formula; case; functional; remark; result
loss of one O atom from adsorbed CO2 to the Ru(0001) surface, leaving CO* and O*, at an oxygen precoverage of 11.8 atoms per nm²; surface cell area 1.02 nm²; rev-vdW-DF2; this method missed its lab check on clean surfaces' barriers; "transition-state energy relative to the adsorbed reactant 1.36 eV; E_a of the reverse step, with the products adsorbed apart as the reference 1.47 eV; transition-state energy referenced to the vapour-phase reactant 1.15 eV"
CH4* → CH3* + H* on Mo(321) precovered with 5.4 C/nm²; surface cell area 1.11 nm²; RPBE//rev-vdW-DF2; "the surface itself rearranges; the layer rearranges into a lower form than its reference; the layer has a lower arrangement that the search missed; counts from the reactant's rearranged layer"; "transition-state energy relative to the adsorbed reactant 0.42 eV; E_a of the reverse step, with the products adsorbed apart as the reference 1.51 eV"